Computed values

At the transition-state theory on HSE06-D3(BJ)//r2SCAN+rVV10 level, the reaction N-H* + Hf(NMe2)4 → N-Hf(NMe2)3* + HNMe2 (Hf(NMe2)4 = tetrakis(dimethylamido)hafnium) at a full inhibitor layer of CF3COOH (bound by CF3COOH + NH2* → C2O2F3* + NH3; 3.4 per nm²), less one molecule per cell, on a-Si3N4 with 4.3 NH2/nm² and 4.3 NH/nm² (1.16 nm² cell, gas at 10 Pa) (remark: not checked against measurements; its edge-sharing tetrahedra may be unusually reactive; one patch of a glass that a learned potential made; the slab has a lower form; with estimated vibrations) shows an Ea(from adsorbed state, 250 °C) in the Arrhenius rate law of 0.84 eV, a log10 of the rate constant from the adsorbed state in s⁻¹ at 250 °C of 1.3, a common logarithm of the rate coefficient for the reverse process (per second) at 250 °C of 12.1 and a log10 of the reaction probability at 250 °C of -11.5.
According to transition-state theory on r2SCAN+rVV10, the reaction [C2H3O2]* + WCl5 → Cl* + [C2H3O2]WCl4* at a full inhibitor layer of acetic acid (bound by AcOH + OH* → C2H3O2* + H2O; 5.4 per nm²) on amorphous Al2O3 with 7.2 OH per nm² (1.11 nm² cell, gas at 10 Pa) (remark: not checked against measurements; from a constrained structure, not a true saddle; one patch of a glass that a learned potential made; the reference layer relaxed to a lower form; the slab has a lower form; with estimated vibrations) has an Ea(from adsorbed state, 400 °C) in the Arrhenius rate law of 2.42 eV, a log10 of the prefactor of the reaction from the adsorbed state in s⁻¹ at 400 °C of 13.2, a log10 of the rate constant from the adsorbed state in s⁻¹ at 400 °C of -4.9 and a base-10 logarithm of the per-site forward rate in s⁻¹ at 400 °C, assuming no reverse reaction of -9.4.
At the transition-state theory on rev-vdW-DF2//r2SCAN+rVV10 level, the reaction O-H* + HfCl4 → O-HfCl3* + HCl at a full inhibitor layer of acetic acid (bound by AcOH + OH* → C2H3O2* + H2O; 3.4 per nm²) on amorphous SiO2 with 4.1 OH per nm² (1.45 nm² cell, gas at 10 Pa) (remark: not checked against measurements; one patch of a glass that a learned potential made; the slab has a lower form; with estimated vibrations) shows an Ea(from adsorbed state, 250 °C) in the Arrhenius rate law of 1.17 eV, a log10 of the rate constant from the adsorbed state in s⁻¹ at 250 °C of 1.8 and a log10 of the reaction probability at 250 °C of -5.3.
According to transition-state theory on optB88-vdW//r2SCAN+rVV10, the reaction [C2H2N3]* + Ru(tmm)(CO)3 → [C2H2N3]Ru(tmm)(CO)2* + CO (Ru(tmm)(CO)3 = tricarbonyl(trimethylenemethane)ruthenium) at a full inhibitor layer of 1,2,4-triazole (bound by triazole → C2H2N3* + ½ H2; 5.6 per nm²), less one molecule per cell, on bare TiN(100) (1.78 nm² cell, gas at 10 Pa) (remark: not checked against measurements; its electronic state is in doubt; with estimated vibrations) has an Ea(from adsorbed state, 250 °C) in the Arrhenius rate law of 1.45 eV, a log10 of the rate constant from the adsorbed state in s⁻¹ at 250 °C of -2.7, a common logarithm of the rate coefficient for the reverse process (per second) at 250 °C of 8.1 and a log10 of the reaction probability at 250 °C of -11.5.
At the transition-state theory on r2SCAN+rVV10 level, the reaction Ru(tmm)(CO)3 → Ru(tmm)(CO)2* + CO* (Ru(tmm)(CO)3 = tricarbonyl(trimethylenemethane)ruthenium) at a full inhibitor layer of acetylacetone (enol) (bound by Hacac → C5H7O2* + ½ H2; 2.5 per nm²) on bare Ru(0001) (1.57 nm² cell, gas at 10 Pa) (remark: not checked against measurements; from a constrained structure, not a true saddle; the inhibitors move aside, over an unknown barrier; the top may be a constrained point on the way into the layer; with estimated vibrations) shows an Ea(from adsorbed state, 250 °C) in the Arrhenius rate law of 0.77 eV, a log10 of the prefactor of the reaction from the adsorbed state in s⁻¹ at 250 °C of 12.8, a log10 of the rate constant from the adsorbed state in s⁻¹ at 250 °C of 5.4, a common logarithm of the rate coefficient for the reverse process (per second) at 250 °C of -13.6 and a log10 of the reaction probability at 250 °C of -7.3.
According to transition-state theory on r2SCAN+rVV10, the reaction O-H* + Hf(NMe2)4 → O-Hf(NMe2)3* + HNMe2 (Hf(NMe2)4 = tetrakis(dimethylamido)hafnium) at a full inhibitor layer of trichloro(propyl)silane (bound by Si(nPr)Cl3 + H* → SiC3H7Cl2* + HCl; 2.5 per nm²), less one molecule per cell, on amorphous HfO2 surface with an OH density of 6.7 nm⁻² (1.19 nm² cell, gas at 10 Pa) (remark: not checked against measurements; a surface atom is drawn up, over an unknown barrier; from a constrained structure, not a true saddle; one patch of a glass that a learned potential made; the top may be a constrained point on the way into the layer; with estimated vibrations) has an Ea(from adsorbed state, 250 °C) in the Arrhenius rate law of 1.15 eV, a log10 of the prefactor of the reaction from the adsorbed state in s⁻¹ at 250 °C of 9.9, a log10 of the rate constant from the adsorbed state in s⁻¹ at 250 °C of -1.1, a common logarithm of the rate coefficient for the reverse process (per second) at 250 °C of 2.8 and a log10 of the reaction probability at 250 °C of -12.1.
At the transition-state theory on r2SCAN+rVV10 level, the reaction Cl* + GeH4 → H* + GeH3Cl on dimerized Si(100)-(2×1) surface saturated with one Cl atom per dimer atom (1.18 nm² cell, gas at 10 Pa) (remark: this method missed its lab check on sticking probabilities) shows an Ea(from adsorbed state, 250 °C) in the Arrhenius rate law of 1.64 eV, a log10 of the prefactor of the reaction from the adsorbed state in s⁻¹ at 250 °C of 10.9, a log10 of the rate constant from the adsorbed state in s⁻¹ at 250 °C of -4.8, a common logarithm of the rate coefficient for the reverse process (per second) at 250 °C of 1.1 and a log10 of the reaction probability at 250 °C of -17.8.
At the transition-state theory on optB88-vdW//r2SCAN+rVV10 level, the reaction O-H* + Zr(NMe2)4 → O-Zr(NMe2)3* + HNMe2 (Zr(NMe2)4 = tetrakis(dimethylamido)zirconium) at a full inhibitor layer of acetic acid (bound by AcOH + OH* → C2H3O2* + H2O; 4.5 per nm²), less one molecule per cell, on hydroxylated monoclinic ZrO2(-111), with 4.5 bridging OH per nm² (1.33 nm² cell, gas at 10 Pa) (remark: not checked against measurements; an unconfirmed saddle; with estimated vibrations) shows an Ea(from adsorbed state, 250 °C) in the Arrhenius rate law of 0.03 eV, a log10 of the rate constant from the adsorbed state in s⁻¹ at 250 °C of 12.8, a common logarithm of the rate coefficient for the reverse process (per second) at 250 °C of 12.4 and a log10 of the reaction probability at 250 °C of 0.0.